Crystal & Space group & System & Method & Remark & Energy relative to the Cm order with 56% unlike pairs [meV/atom] \\
\hline
Sn$_{2}$SiSe$_{3}$S & Cm & Cm order with 39% unlike pairs & Hartree-Fock & doubtful: it includes the strain energy of another functional's geometry & 8.554 \\